the gas-phase dissociation Zr(NMe2)4⁺ → Zr(NMe2)3⁺ + NMe2 / ωB97M-V//ωB97X-D3(BJ) (remark: not checked against measurements) / dissociation energy (T = 0 K) 2.16 eV
Ge0.875Sn0.125 (001) 2x1, clean, fully strained to Ge, in-plane strain −1.9%, reaction SiH4(g) → SiH3* + H* (dissociative adsorption) at the two atoms of one dimer (bare Ge and bare Ge), slab model with a 2.56 nm² lateral cell / rev-vdW-DF2//r2SCAN+rVV10 (remark: not checked against measurements; one random arrangement of the alloy) / precursor-state adsorption energy before reaction (negative = bound) -0.28 eV / E_rxn (product vs. separated reactants) -1.12 eV
an adlayer of atomic Zn on Ru(0001), 1.02 nm² cell / rev-vdW-DF2 (remark: lies above a mixture of thinner and denser layers in rev-vdW-DF2) / Φ(θ = 3.9 nm⁻²) 4.46 eV / Bader net charge per adsorbed species (mean) at 3.9/nm² 0.14 e / Φ(θ = 5.9 nm⁻²) 4.35 eV / Bader net charge per adsorbed species (mean) at 5.9/nm² 0.13 e / Φ(θ = 7.9 nm⁻²) 4.54 eV / Bader net charge per adsorbed species (mean) at 7.9/nm² 0.11 e
free-standing graphene with a divacancy whose 4 rim atoms are replaced by N, in a periodic sheet of 70 atoms / r2SCAN+rVV10 / total magnetic moment 0.00 Bohr magnetons / radius of the widest straight channel through the sheet (to the nuclei) 1.91 Å / out-of-plane buckling 0.31 Å / largest displacement of an atom as the defect relaxes 0.17 Å
melt-quenched amorphous InGaZnO4 (quench rate 3 K/ps), O atom (bonded to 1 In, 1 Ga and 2 Zn; to 1 Ga and 2 Zn without the defect; 3.95 Å from the defect) at an O vacancy holding one H (charge -1; as H on metal; the missing O was bonded to 3 Ga; nearest metals Ga at 1.9 Å, Ga at 2.4 Å, Ga at 2.5 Å, Ga at 2.7 Å and Zn at 3.4 Å) / LAK on r2SCAN geometries (remark: such values missed their lab check; a learned potential made the glass; it may ionize in a larger cell; metals trap two of the electrons, and in HSE06 such forms are almost never as stable as charge +1; the sign means little, as η is near 1) / ¹⁷O C_Q -2.03 MHz
fcc gold, Ru_Au center / r2SCAN (remark: the same calculation in PBEsol missed its lab check) / isotropic elastic dipole (positive for lattice expansion) -2.2 eV
bimolecular oxidative-addition reaction between Rh(CH2CHCH2)(CO)2(g) and SiH2Cl2(g) producing RhH(CH2CHCH2)(SiHCl2)(CO)2(g) / transition-state theory with Eckart tunneling on PW6B95-D3(BJ)//ωB97X-D3(BJ) (remark: the same calculation in ωB97M-V missed its lab check on rates; part of the path wasn't followed, so the barrier may be higher; a lower saddle may exist; overstated, as the saddle lies below the reactants; may be far slower at low pressure) / log10 of the high-pressure-limit rate constant (cm³ molecule⁻¹ s⁻¹) at 100 °C -17.4 / log10 of the high-pressure-limit rate constant (cm³ molecule⁻¹ s⁻¹) at 200 °C -17.0 / log10 of the high-pressure-limit rate constant (cm³ molecule⁻¹ s⁻¹) at 300 °C -16.8 / log10 of the high-pressure-limit rate constant (cm³ molecule⁻¹ s⁻¹) at 400 °C -16.6
α-Al2O3 (R-3c), Pd on Al's site, net spin 1 μB at charge 0 and 2 μB at charge -1 / HISS + one-dimensional multiphonon theory with HSE06 coupling (remark: from an extrapolated curve; other routes probably dominate; such values missed their lab check badly, and real capture can be far faster) / direct MPE hole capture cross section at 300 K (initial charge -1) 1.1e-23 cm²
copper (Fm-3m, cubic), Cu-site Se at the energy barrier top for 1/2[1-10] shear on (110) / RPBE on r2SCAN geometries (remark: not checked against measurements) / E_seg at the site nearest the fault plane, negative for binding -0.469 eV
amorphous In-Ga-Zn-O (In:Ga:Zn = 3:1:2), In atom (bonded to 5 O and 1 H; to 6 O without the defect; 1.94 Å from the defect) at an O vacancy holding one H (charge +1; as H on metal; the missing O was bonded to 3 In and 1 Zn; nearest metals Zn at 2.0 Å, In at 2.2 Å, In at 2.5 Å, In at 2.5 Å and In at 3.6 Å) / LAK on r2SCAN geometries (remark: such values missed their lab check, which had only other elements; a learned potential made the glass) / ¹¹⁵In NMR quadrupolar coupling parameter C_Q -138 MHz
gaseous Si(CH2tBu)F3, name: trifluoro(neopentyl)silane / B2GP-PLYP-D3(BJ)//ωB97X-D3(BJ) (remark: the ion is at best metastable; a dipole-bound anion wouldn't show in this basis) / electron affinity (adiabatic) -0.92 eV
densified form of amorphous SiO2, reaction Si-O + H2O → Si-OH + H-O of one molecule with one Si-O bond, representative scissile bond of 1.63 Å, attacked Si center 4-fold coordinated by O, departing O 2-fold by Si with a bond angle of 131° / PBE0-D3(BJ) on r2SCAN+rVV10 geometries (remark: barely checked against measurements; the glass is a bond-switching model; other bonds change too; probably about 0.2 eV too low, to judge by coupled cluster on molecules; includes the molecule's move from another atom, where it may react more easily; the attacked bond doesn't fully break) / ΔE‡ relative to the molecule's lowest minimum beside the bond 1.79 eV
aqueous Si-Si cleavage reaction between HF and the Si(OH)3-SiH3 cluster model of silicon, with 2 extra explicit water molecules and 1 M etchant, via an associative route / DLPNO-CCSD(T)/CBS//B3LYP-D4 plus ωB97M-V/SMD solvation (remark: this method missed its lab check; the change with temperature is unreliable) / log10 of the reaction rate per bond in 1/s from the Eyring equation at 80 °C with 1 M etchant -2.7
2H-WSe2 (P63/mmc), Zn on W's site / HSE06 / (0/-) defect level above the top of the valence band 0.33 eV / (0/-) defect level below the bottom of the conduction band 1.18 eV / (-/2-) defect level above the top of the valence band 1.15 eV / (-/2-) defect level below the bottom of the conduction band 0.36 eV
reaction MoO2Br2* + Si* → MoO2Br* + SiBr* on Si-terminated hexagonal MoSi2(10-11) / optB88-vdW//rev-vdW-DF2 (remark: this method puts whole depositions too far uphill) / reaction energy at infinite separation of the adsorbed species -0.28 eV
rock-salt titanium(IV) carbide, He_i center, in the lowest-energy configuration along its migration path / PBEsol (remark: not checked against measurements) / lowest eigenvalue of the elastic dipole tensor (positive for lattice expansion) 8.2 eV / intermediate eigenvalue of the elastic dipole tensor (positive for lattice expansion) 10.6 eV / P1 (elastic dipole principal values ordered P1 ≥ P2 ≥ P3, positive for dilatation of the crystal) 10.6 eV
phosphorus at the Σ7 (321)[-111] symmetric tilt grain boundary in fcc rhodium, solute coverage of one atom per 0.81 nm² / RPBE (remark: only its sign in r2SCAN was checked against measurements) / Rice-Wang ΔW_sep per solute, no solute migration to a better surface site after cleavage (< 0 embrittling) -0.71 eV
In-Zn-O in the amorphous phase (In:Zn at. ratio 1:3), O atom (neighbours Zn at 1.97 Å (which has 4 O), Zn at 1.99 Å (4 O), Zn at 1.99 Å (4 O), In at 2.16 Å (5 O)), pristine, quenched model 1, 1 eV broadening, energies calibrated against the measured ZnO peak / LAK with a full core hole on r2SCAN geometries (remark: such values missed their lab check; a learned potential made the glass) / E_peak (O K-edge XAS, peak 5 of 5) 546.7 eV
gas-phase dissociation HfF(NMe2) → HfF + NMe2 / ωB97M-V//ωB97X-D3(BJ) (remark: not checked against measurements) / bond cleavage energy at 0 K 3.82 eV
HfCd (P4/nmm) / PBEsol + Boltzmann transport with electron-phonon scattering (remark: the same calculation in r2SCAN missed its lab check; may not be converged; the phonons aren't converged) / ρa(295 K), phonon-limited 22.5 μΩ-cm / ρc(295 K), phonon-limited 31.6 μΩ-cm / phonon-limited electrical resistivity at 295 K from the direction-averaged conductivity 24.9 μΩ-cm / electron mean free path λ at 295 K, from the ρλ product and the phonon-limited resistivity 5.33 nm
amorphous In-Ga-Zn-O (In:Ga:Zn = 5:1:6), Zn atom (bonded to 4 O; 3.17 Å from the defect) at an O vacancy holding two H (charge +2; as one H on metal and a hydroxyl; the missing O was bonded to 2 In and 1 Ga; nearest metals Ga at 1.7 Å, In at 2.1 Å, Zn at 3.2 Å, In at 3.3 Å and Zn at 3.4 Å) / r2SCAN (remark: not checked against measurements; a learned potential made the glass; without the cell's charged background, about 0.2 eV higher per unit of positive charge; with the core hole its sign may differ) / Zn 1s XPS binding energy shift (initial-state approximation) referenced to the mean of all Zn sites in the defect-free film 0.03 eV / ΔEB(Zn 1s, initial state) with respect to the same site in the defect-free cell -0.20 eV
Si-doped tetragonal HfO2 (P42/nmc) with 3.12% of the cation sites substituted, unstressed, disorder represented by a single Hf31SiO64 quasirandom cell / PBEsol (remark: not checked against measurements; the cell is held, and may deform if free) / ⟨ε∞⟩ 5.13
gas-phase oxidative addition Rh(C2H4)(acac) + NH3 → RhH(C2H4)(acac)(NH2), acac: acetylacetonate / ωB97X-D3(BJ) / Hirshfeld atomic charge q(Rh) in the product 0.45 e
Ge(110) slab with H atoms on the remaining surface sites, band of the Si-H stretch of SiH bonded to Ge (mixed with the Ge-H stretch of GeH bonded to three Ge; one mode per cell) at the reacting site after the step SiH3* → SiH* + H2(g) (at two bonded surface atoms (Ge-SiH3 and Ge-H)), computational cell 1.4 nm² in area / r2SCAN+rVV10 (remark: the product may have lower forms) / bond length averaged over the stretching bonds 1.513 Å / k∥ (Cartesian, interatomic, along the bond) 14.8 eV/Å² / participation of the named motion in the band 73 %
Mg and Hf co-doped wurtzite GaN (4.17% and 4.17% of cation sites, respectively), zero stress, single Ga44Mg2Hf2N48 SQS, lowest-energy unconstrained switching path found, 48 f.u. reversed / LDA (remark: not checked against measurements) / switching barrier Eb 114.6 meV per formula unit
Na–La pair (neutral atoms, isolated), lowest-energy state found, zero impact parameter, as a function of c.m. collision energy / scalar-relativistic ωB97M-V (remark: not checked against measurements) / minimum interatomic separation R_min in a collision at 1 eV 2.338 Å / minimum interatomic separation R_min in a collision at 3 eV 2.045 Å / minimum interatomic separation R_min in a collision at 10 eV 1.702 Å / minimum interatomic separation R_min in a collision at 30 eV 1.372 Å / minimum interatomic separation R_min in a collision at 100 eV 1.011 Å / minimum interatomic separation R_min in a collision at 300 eV 0.762 Å
disilicon dinitride oxide (Cmc21, orthorhombic), Cu_Si center, charge state -2, total spin 1/2, approximate point group C1 / r2SCAN on HSE06 geometries / sum of Cu atomic spin populations 0.67 electrons / sum of N atomic spin populations 0.23 electrons / sum of O atomic spin populations 0.07 electrons / sum of Si atomic spin populations 0.02 electrons
adsorbed Ta cluster of size n = 2 on Ir(111), lowest-energy isomer identified, without surface reaction / r2SCAN+rVV10 (remark: this method missed its lab check) / binding energy per atom relative to isolated adatoms (positive = bound) -0.27 eV / energy cost of splitting off one atom as an isolated adatom -0.55 eV / formation energy per atom with respect to bulk metal 0.24 eV / mean adsorption energy per atom relative to free atoms (positive = exothermic) 8.06 eV
bare W(110) versus amorphous Si3N4 with 4.3 NH2 and 4.3 NH per nm², initial uptake of Hf(NO3)4 after the inhibitor aniline (100 Pa; a layer with a one-molecule gap in each cell wherever it stays), precursor at 10 Pa / transition-state theory on r2SCAN+rVV10 (no better than guessing on published processes) (remark: this method missed its lab check on sticking probabilities; first steps on ideal surfaces, not a film's selectivity; one patch of a glass that a learned potential made; the slab has a lower form; this approach missed its lab check on selectivity; uptake on Si3N4 may be too high; uptake on W(110) may be too high) / log10 uptake rate on W(110) minus log10 uptake rate on Si3N4 at 150 °C 0.0 / log10 uptake rate on W(110) minus log10 uptake rate on Si3N4 at 250 °C 0.7 / log10 uptake rate on W(110) minus log10 uptake rate on Si3N4 at 350 °C 1.7
gas-phase dissociative electron attachment e⁻ + GeHMe → GeH⁻ + CH3 / ωB97M-V//ωB97X-D3(BJ) (remark: not checked against measurements) / 0 K thermochemical limit for the reaction 1.63 eV
formation of MoOF3 and SiCl3F from MoOF4 and SiCl3 via gas-phase abstraction / PW6B95-D3(BJ)//ωB97X-D3(BJ) (remark: the same calculation in ωB97M-V missed its lab check on transition metals' reaction enthalpies) / reaction enthalpy ΔHr (298 K) -211.5 kJ mol⁻¹
3C-SiC (space group F-43m) with 1.56% of the Si atoms replaced by As (7.6×10²⁰ cm⁻³), neutral dopants arranged periodically, fixed undoped r2SCAN cell, without spin-orbit interaction / LAK on r2SCAN geometries (remark: not checked against measurements) / ratio of free-electron concentration to dopant concentration 1